BiSbTe3 (P21/m) by GW (G0W0@r2SCAN) -> computed smallest direct gap 0.97 eV, spectral weight of the quasiparticle peak at the VBM 0.76, quasiparticle weight at the conduction band minimum 0.77, computed electronic band gap Eg with SOC included 0.43 eV, computed direct gap Eg,dir with spin-orbit coupling included 0.59 eV
ErYNCl3 (C2/m) by HSE06 (remark: 4f levels left out) -> computed smallest direct gap 3.84 eV